## V2InC in P6_3/mmc, hexagonal
r2SCAN meta-GGA results
line resistivity at 8 nm linewidth and 300 K (square cross-section, r2SCAN with any spin-orbit coupling correction): 35.6 micro-ohm cm
Drude momentum relaxation time of electrons at 300 K in r2SCAN, with any spin-orbit coupling correction included: 13.6 fs
electrical resistivity due to phonon scattering at 77 K in the Ziman approximation, using r2SCAN with any correction for spin-orbit interaction: 2.23 micro-ohm cm
r2SCAN plasma frequency: 3.68 eV
d ln ρe-ph/dT at T = 300 K (r2SCAN, SOC-corrected where applicable): 0.427 % per K
ratio of worst-direction to best-direction resistivity in r2SCAN, after any SOC correction: 1.53

## Nb3Se4 in P6_3/m, hexagonal
r2SCAN meta-GGA results
line resistivity at 8 nm linewidth and 300 K (square cross-section, r2SCAN with any spin-orbit coupling correction): 153.2 micro-ohm cm
Drude momentum relaxation time of electrons at 300 K in r2SCAN, with any spin-orbit coupling correction included: 4.2 fs
electrical resistivity due to phonon scattering at 77 K in the Ziman approximation, using r2SCAN with any correction for spin-orbit interaction: 65.35 micro-ohm cm
r2SCAN plasma energy including any spin-orbit correction: 1.71 eV
d ln ρe-ph/dT at T = 300 K (r2SCAN, SOC-corrected where applicable): 0.360 % per K
resistivity anisotropy ρ_max/ρ_min: 17.27

## ScTi2N3 in Immm
r2SCAN meta-GGA results
line resistivity at 8 nm linewidth and 300 K (square cross-section, r2SCAN with any spin-orbit coupling correction): 25.4 micro-ohm cm
Drude momentum relaxation time of electrons at 300 K in r2SCAN, with any spin-orbit coupling correction included: 6.9 fs
electrical resistivity due to phonon scattering at 77 K in the Ziman approximation, using r2SCAN with any correction for spin-orbit interaction: 1.29 micro-ohm cm
r2SCAN plasma energy including any spin-orbit correction: 6.08 eV
d ln ρe-ph/dT at T = 300 K (r2SCAN, SOC-corrected where applicable): 0.454 % per K
resistivity anisotropy ρ_max/ρ_min: 1.30

## PdP4 in P21/c
r2SCAN meta-GGA results
line resistivity at 8 nm linewidth and 300 K (square cross-section, r2SCAN with any spin-orbit coupling correction): 74.7 micro-ohm cm
Drude momentum relaxation time of electrons at 300 K in r2SCAN, with any spin-orbit coupling correction included: 4.7 fs
electrical resistivity due to phonon scattering at 77 K in the Ziman approximation, using r2SCAN with any correction for spin-orbit interaction: 12.53 micro-ohm cm
r2SCAN plasma energy including any spin-orbit correction: 3.86 eV
d ln ρe-ph/dT at T = 300 K (r2SCAN, SOC-corrected where applicable): 0.367 % per K
ratio of worst-direction to best-direction resistivity in r2SCAN, after any SOC correction: 1.74

## Mg2ScO3 in Immm
r2SCAN meta-GGA results
line resistivity at 8 nm linewidth and 300 K (square cross-section, r2SCAN with any spin-orbit coupling correction): 31.7 micro-ohm cm
Drude momentum relaxation time of electrons at 300 K in r2SCAN, with any spin-orbit coupling correction included: 8.9 fs
electrical resistivity due to phonon scattering at 77 K in the Ziman approximation, using r2SCAN with any correction for spin-orbit interaction: 4.98 micro-ohm cm
r2SCAN plasma energy including any spin-orbit correction: 3.60 eV
d ln ρe-ph/dT at T = 300 K (r2SCAN, SOC-corrected where applicable): 0.399 % per K
ratio of worst-direction to best-direction resistivity in r2SCAN, after any SOC correction: 28.56

## NiZn3 in I4/mmm, tetragonal
r2SCAN meta-GGA results
line resistivity at 8 nm linewidth and 300 K (square cross-section, r2SCAN with any spin-orbit coupling correction): 19.5 micro-ohm cm
Drude momentum relaxation time of electrons at 300 K in r2SCAN, with any spin-orbit coupling correction included: 13.5 fs
electrical resistivity due to phonon scattering at 77 K in the Ziman approximation, using r2SCAN with any correction for spin-orbit interaction: 1.64 micro-ohm cm
r2SCAN plasma energy including any spin-orbit correction: 6.39 eV
relative temperature coefficient of the electron-phonon resistivity, d(ln ρ)/dT, at 300 K: 0.352 % per K
ratio of worst-direction to best-direction resistivity in r2SCAN, after any SOC correction: 1.63

## Ni2ZrGe in Pnma, spin-orbit: if heavy
r2SCAN meta-GGA results
line resistivity at 8 nm linewidth and 300 K (square cross-section, r2SCAN with any spin-orbit coupling correction): 56.9 micro-ohm cm

## In11S16 in P-4m2
r2SCAN meta-GGA results
line resistivity at 8 nm linewidth and 300 K (square cross-section, r2SCAN with any spin-orbit coupling correction): 236.2 micro-ohm cm
Drude momentum relaxation time of electrons at 300 K in r2SCAN, with any spin-orbit coupling correction included: 7.8 fs
phonon-limited electrical resistivity at 77 K from the Ziman formula: 25.87 micro-ohm cm
r2SCAN plasma energy including any spin-orbit correction: 1.91 eV
d ln ρe-ph/dT at T = 300 K (r2SCAN, SOC-corrected where applicable): 0.369 % per K
ratio of worst-direction to best-direction resistivity in r2SCAN, after any SOC correction: 1.34

## YZr3N4 in Pm-3m
r2SCAN meta-GGA results
line resistivity at 8 nm linewidth and 300 K (square cross-section, r2SCAN with any spin-orbit coupling correction): 24.9 micro-ohm cm
Drude momentum relaxation time of electrons at 300 K in r2SCAN, with any spin-orbit coupling correction included: 5.3 fs
electrical resistivity due to phonon scattering at 77 K in the Ziman approximation, using r2SCAN with any correction for spin-orbit interaction: 1.59 micro-ohm cm
r2SCAN plasma energy including any spin-orbit correction: 7.42 eV
d ln ρe-ph/dT at T = 300 K (r2SCAN, SOC-corrected where applicable): 0.423 % per K
ratio of worst-direction to best-direction resistivity in r2SCAN, after any SOC correction: 1.00

## LaRu2Si2 in I4/mmm, tetragonal
r2SCAN meta-GGA results
line resistivity at 8 nm linewidth and 300 K (square cross-section, r2SCAN with any spin-orbit coupling correction): 20.7 micro-ohm cm
Drude momentum relaxation time of electrons at 300 K in r2SCAN, with any spin-orbit coupling correction included: 16.7 fs
phonon-limited electrical resistivity at 77 K from the Ziman formula: 2.38 micro-ohm cm
r2SCAN plasma energy including any spin-orbit correction: 4.19 eV
d ln ρe-ph/dT at T = 300 K (r2SCAN, SOC-corrected where applicable): 0.379 % per K
ratio of worst-direction to best-direction resistivity in r2SCAN, after any SOC correction: 2.48

## ZrVSi in P4/nmm, tetragonal
r2SCAN meta-GGA results
line resistivity at 8 nm linewidth and 300 K (square cross-section, r2SCAN with any spin-orbit coupling correction): 32.1 micro-ohm cm
Drude momentum relaxation time of electrons at 300 K in r2SCAN, with any spin-orbit coupling correction included: 20.3 fs
electrical resistivity due to phonon scattering at 77 K in the Ziman approximation, using r2SCAN with any correction for spin-orbit interaction: 1.65 micro-ohm cm
r2SCAN plasma energy including any spin-orbit correction: 3.68 eV
relative temperature coefficient of the electron-phonon resistivity, d(ln ρ)/dT, at 300 K: 0.402 % per K
ratio of worst-direction to best-direction resistivity in r2SCAN, after any SOC correction: 2.31

## RbAg3In2 in Cmcm
r2SCAN meta-GGA results
line resistivity at 8 nm linewidth and 300 K (square cross-section, r2SCAN with any spin-orbit coupling correction): 38.6 micro-ohm cm
Drude momentum relaxation time of electrons at 300 K in r2SCAN, with any spin-orbit coupling correction included: 9.0 fs
electrical resistivity due to phonon scattering at 77 K in the Ziman approximation, using r2SCAN with any correction for spin-orbit interaction: 11.20 micro-ohm cm
r2SCAN plasma energy including any spin-orbit correction: 3.34 eV
d ln ρe-ph/dT at T = 300 K (r2SCAN, SOC-corrected where applicable): 0.339 % per K
resistivity anisotropy ρ_max/ρ_min: 10.33

## Nb6MoRu in I4/mmm, tetragonal
r2SCAN meta-GGA results
line resistivity at 8 nm linewidth and 300 K (square cross-section, r2SCAN with any spin-orbit coupling correction): 14.6 micro-ohm cm
Drude momentum relaxation time of electrons at 300 K in r2SCAN, with any spin-orbit coupling correction included: 13.4 fs
electrical resistivity due to phonon scattering at 77 K in the Ziman approximation, using r2SCAN with any correction for spin-orbit interaction: 0.97 micro-ohm cm
r2SCAN plasma frequency: 6.85 eV
d ln ρe-ph/dT at T = 300 K (r2SCAN, SOC-corrected where applicable): 0.373 % per K
ratio of worst-direction to best-direction resistivity in r2SCAN, after any SOC correction: 1.47

## Sc5Se6 in C2/m
r2SCAN meta-GGA results
line resistivity at 8 nm linewidth and 300 K (square cross-section, r2SCAN with any spin-orbit coupling correction): 42.6 micro-ohm cm
Drude momentum relaxation time of electrons at 300 K in r2SCAN, with any spin-orbit coupling correction included: 9.1 fs
electrical resistivity due to phonon scattering at 77 K in the Ziman approximation, using r2SCAN with any correction for spin-orbit interaction: 5.25 micro-ohm cm
r2SCAN plasma energy including any spin-orbit correction: 3.80 eV
d ln ρe-ph/dT at T = 300 K (r2SCAN, SOC-corrected where applicable): 0.367 % per K
ratio of worst-direction to best-direction resistivity in r2SCAN, after any SOC correction: 1.79

## Sc4GaS3 in Cmmm, orthorhombic, spin-orbit: if heavy
r2SCAN meta-GGA results
line resistivity at 8 nm linewidth and 300 K (square cross-section, r2SCAN with any spin-orbit coupling correction): 38.7 micro-ohm cm

## La2Mg3Al in R-3m
r2SCAN meta-GGA results
line resistivity at 8 nm linewidth and 300 K (square cross-section, r2SCAN with any spin-orbit coupling correction): 38.7 micro-ohm cm
Drude momentum relaxation time of electrons at 300 K in r2SCAN, with any spin-orbit coupling correction included: 8.8 fs
electrical resistivity due to phonon scattering at 77 K in the Ziman approximation, using r2SCAN with any correction for spin-orbit interaction: 7.53 micro-ohm cm
r2SCAN plasma energy including any spin-orbit correction: 3.75 eV
d ln ρe-ph/dT at T = 300 K (r2SCAN, SOC-corrected where applicable): 0.352 % per K
ratio of worst-direction to best-direction resistivity in r2SCAN, after any SOC correction: 1.98

## LaMg4Pd in Pmma
r2SCAN meta-GGA results
line resistivity at 8 nm linewidth and 300 K (square cross-section, r2SCAN with any spin-orbit coupling correction): 50.3 micro-ohm cm
Drude momentum relaxation time of electrons at 300 K in r2SCAN, with any spin-orbit coupling correction included: 8.9 fs
electrical resistivity due to phonon scattering at 77 K in the Ziman approximation, using r2SCAN with any correction for spin-orbit interaction: 9.74 micro-ohm cm
r2SCAN plasma energy including any spin-orbit correction: 3.28 eV
d ln ρe-ph/dT at T = 300 K (r2SCAN, SOC-corrected where applicable): 0.352 % per K
ratio of worst-direction to best-direction resistivity in r2SCAN, after any SOC correction: 1.87

## ScRu2Al in P4/mmm, tetragonal
r2SCAN meta-GGA results
line resistivity at 8 nm linewidth and 300 K (square cross-section, r2SCAN with any spin-orbit coupling correction): 15.2 micro-ohm cm
Drude momentum relaxation time of electrons at 300 K in r2SCAN, with any spin-orbit coupling correction included: 9.8 fs
electrical resistivity due to phonon scattering at 77 K in the Ziman approximation, using r2SCAN with any correction for spin-orbit interaction: 1.96 micro-ohm cm
r2SCAN plasma energy including any spin-orbit correction: 6.18 eV
d ln ρe-ph/dT at T = 300 K (r2SCAN, SOC-corrected where applicable): 0.366 % per K
ratio of worst-direction to best-direction resistivity in r2SCAN, after any SOC correction: 1.14

## Pd2B in Pnnm, orthorhombic
r2SCAN meta-GGA results
line resistivity at 8 nm linewidth and 300 K (square cross-section, r2SCAN with any spin-orbit coupling correction): 18.0 micro-ohm cm
Drude momentum relaxation time of electrons at 300 K in r2SCAN, with any spin-orbit coupling correction included: 12.8 fs
electrical resistivity due to phonon scattering at 77 K in the Ziman approximation, using r2SCAN with any correction for spin-orbit interaction: 2.11 micro-ohm cm
r2SCAN plasma energy including any spin-orbit correction: 5.84 eV
d ln ρe-ph/dT at T = 300 K (r2SCAN, SOC-corrected where applicable): 0.369 % per K
ratio of worst-direction to best-direction resistivity in r2SCAN, after any SOC correction: 2.96

## Li4Zn3Ga in P-4m2
r2SCAN meta-GGA results
line resistivity at 8 nm linewidth and 300 K (square cross-section, r2SCAN with any spin-orbit coupling correction): 18.9 micro-ohm cm
Drude momentum relaxation time of electrons at 300 K in r2SCAN, with any spin-orbit coupling correction included: 11.6 fs
electrical resistivity due to phonon scattering at 77 K in the Ziman approximation, using r2SCAN with any correction for spin-orbit interaction: 1.26 micro-ohm cm
r2SCAN plasma energy including any spin-orbit correction: 6.97 eV
d ln ρe-ph/dT at T = 300 K (r2SCAN, SOC-corrected where applicable): 0.380 % per K
ratio of worst-direction to best-direction resistivity in r2SCAN, after any SOC correction: 1.29

## Cd3InO4 in I-42m, tetragonal
r2SCAN meta-GGA results
line resistivity at 8 nm linewidth and 300 K (square cross-section, r2SCAN with any spin-orbit coupling correction): 58.1 micro-ohm cm
Drude momentum relaxation time of electrons at 300 K in r2SCAN, with any spin-orbit coupling correction included: 22.1 fs
electrical resistivity due to phonon scattering at 77 K in the Ziman approximation, using r2SCAN with any correction for spin-orbit interaction: 2.25 micro-ohm cm
r2SCAN plasma energy including any spin-orbit correction: 3.55 eV
d ln ρe-ph/dT at T = 300 K (r2SCAN, SOC-corrected where applicable): 0.416 % per K
ratio of worst-direction to best-direction resistivity in r2SCAN, after any SOC correction: 1.05

## LaGe in Cmcm, orthorhombic, spin-orbit: if heavy
r2SCAN meta-GGA results
line resistivity at 8 nm linewidth and 300 K (square cross-section, r2SCAN with any spin-orbit coupling correction): 57.2 micro-ohm cm

## Zr3NbC4 in R-3m
r2SCAN meta-GGA results
line resistivity at 8 nm linewidth and 300 K (square cross-section, r2SCAN with any spin-orbit coupling correction): 59.2 micro-ohm cm
Drude relaxation time at 300 K: 7.35 fs
electrical resistivity due to phonon scattering at 77 K in the Ziman approximation, using r2SCAN with any correction for spin-orbit interaction: 3.65 micro-ohm cm
r2SCAN plasma frequency: 4.24 eV
d ln ρe-ph/dT at T = 300 K (r2SCAN, SOC-corrected where applicable): 0.447 % per K
ratio of worst-direction to best-direction resistivity in r2SCAN, after any SOC correction: 1.03

## Pd2Ga in Pnma, orthorhombic
r2SCAN meta-GGA results
line resistivity at 8 nm linewidth and 300 K (square cross-section, r2SCAN with any spin-orbit coupling correction): 22.0 micro-ohm cm
Drude momentum relaxation time of electrons at 300 K in r2SCAN, with any spin-orbit coupling correction included: 12.1 fs
electrical resistivity due to phonon scattering at 77 K in the Ziman approximation, using r2SCAN with any correction for spin-orbit interaction: 3.29 micro-ohm cm
r2SCAN plasma energy including any spin-orbit correction: 4.86 eV
d ln ρe-ph/dT at T = 300 K (r2SCAN, SOC-corrected where applicable): 0.350 % per K
resistivity anisotropy ρ_max/ρ_min: 2.61